Calculated properties

At the DFT-LDA level, ordered Ta<sub>0.5</sub>Nb<sub>0.5</sub>C (Imm2) (remark: doubtful: it includes the strain energy of another functional's geometry) shows an energy relative to the ordered P-6m2 structure of -0.483 meV per atom.